{"compound": "amorphous SiOCN with 11% H (modelled as Si40O40N18C10H14)", "system": "reaction Si-N + HCl → Si-Cl + H-N of one molecule with one Si-N bond, at one 1.74 Å bond picked as typical, with the attacked Si bonded to 3 O and 1 N, and the leaving N to 1 H and 2 Si at angles of 107° and 139° to the bond", "method": "PBE0-D3(BJ) on r²SCAN+rVV10 geometries", "remark": "the glass is a bond-switching model", "theoretical gamma-point energy gap of the simulation cell before exposure to the molecule [eV]": 6.67, "theoretical HOMO–LUMO gap of the reactant-complex cell at Γ [eV]": 6.67}
{"compound": "indium-doped P6₃mc ZnO with 1.39% substitution on the zinc sublattice (5.9×10²⁰ dopant atoms/cm³)", "system": "neutral dopants on a regular lattice, r2SCAN cell of the dopant-free crystal, SOC off", "method": "LAK on r²SCAN geometries", "remark": "the same calculation in HSE06 missed its lab check", "theoretical energy gap change of the dopant-free host with an equal number of excess electrons in a homogeneous neutralizing background [eV]": -0.004, "optical bandgap increase of the undoped host with as many excess electrons in a homogeneous neutralizing background [eV]": 0.920, "m*_e,opt of the undoped host at matched carrier density with jellium compensation [m₀]": 0.398, "unscreened plasma frequency of the undoped host with the same number of electrons in a jellium background [eV]": 1.43}
{"compound": "clean CoSi2(111) surface with Si–Co–Si trilayer termination", "system": "N atom (bonded to 2 C and Zr, and to Si of the surface; one of 3 alike) of intact adsorbed Zr(NMe2)4, surface coverage 0.91 nm⁻²", "method": "r²SCAN on r²SCAN+rVV10 geometries", "net Bader charge of the nitrogen atom in the ground state [e]": -1.50, "Bader charge of N with the core hole (hole charge included) [e]": -1.33, "ΔN_Bader of the adsorbate (core-hole state minus ground state, overestimates charge transfer)": 0.54}
{"compound": "loss of F⁻ from BHFCl on gas-phase electron attachment to leave neutral BHCl", "method": "ωB97M-V//ωB97X-D3(BJ)", "remark": "not checked against measurements", "E_th (thermochemical, 0 K) [eV]": 3.94}
{"compound": "OH-terminated a-WO3 (4.1 OH/nm²) as a model for tungsten native oxide", "system": "reaction pyridine → C5H5N(H)* (in which the surface's O-H bond parts, with what it took from the surface in brackets), A = 1.46 nm², P = 10 Pa", "method": "transition-state theory on optB88-vdW//r²SCAN+rVV10", "remark": "r2SCAN+rVV10 missed its lab check on sticking probabilities; no saddle was found; one patch of a glass that a learned potential made; the product can fall back, so it assumes a further step that takes 1 s", "log10(r_net / s⁻¹) per site at 150 °C, competing reactions neglected": 3.3, "log10(r_net / s⁻¹) per site at 250 °C, competing reactions neglected": 0.3, "log10(r_net / s⁻¹) per site at 350 °C, competing reactions neglected": -1.7, "log10(r_net / s⁻¹) per site at 450 °C, competing reactions neglected": -3.2}
{"compound": "free-standing ZrO2 slab (parent phase: monoclinic P21/c, orientation: (001), cation layers: 8)", "system": "unpassivated", "method": "r²SCAN+rVV10", "remark": "not checked against measurements", "surface energy per unit area (mean of both faces) [J m-2]": 1.83, "excess energy over the monoclinic bulk crystal (space group P21/c) [meV per cation]": 383.9, "abs. face-to-face vacuum-level offset [eV]": 0.00}
{"compound": "reaction Ni(tmeda)Cl2* → NiCl2* + tmeda* on Ni-terminated δ-Ni2Si(100) (axes b < a < c)", "system": "tmeda: tetramethylethylenediamine", "method": "harmonic transition-state theory on rev-vdW-DF2", "remark": "this method missed its lab check on barriers; the path may rise further; only an estimate, as no saddle converged", "200 °C forward rate constant, log10(k/s⁻¹)": 11.0, "300 °C forward rate constant, log10(k/s⁻¹)": 11.4, "400 °C forward rate constant, log10(k/s⁻¹)": 11.7, "log10 k_b (s⁻¹ per site, unit coverages) at 300 °C": -3.5, "log10 of the reactive uptake coefficient per gas-surface collision at T = 300 °C": 0.0}
{"compound": "surface reaction Al(C2H5)(ads) + H(ads) → Al(ads) + C2H6(ads) on Al/Rh-terminated RhAl(110)", "method": "optB88-vdW//rev-vdW-DF2", "remark": "this method puts whole depositions too far uphill", "ΔE of reaction with adsorbates at infinite separation [eV]": 0.52}